First-principles data

* copper iron sulfide (CuFeS2) in #5: PBEsol calculated band gap 0.00 eV; vs experiment: CuFeS2 (chalcopyrite, I-42d): band gap 0.53 eV (298 K)
* Rb2Au2SeS in Amm2: PBEsol calculated band gap 1.75 eV
* GeSi2 in Imma: r2SCAN calculated band gap 0.66 eV
* CaMg2H6 in P4/mmm, +0.8% biaxial strain in the (110) plane: PBEsol calculated band gap 2.15 eV